| crystal | symmetry | theory | ε∞ (PBEsol) |
|---|---|---|---|
| KZnH3 | R3m | PBEsol, on the structure from r2SCAN | 3.45 |